Calculated properties

Calculations on gaseous CoCl2(NHMe2) with ωB97M-V//PBE0-D3(BJ) yield a multiplicity of the most stable spin state of 4.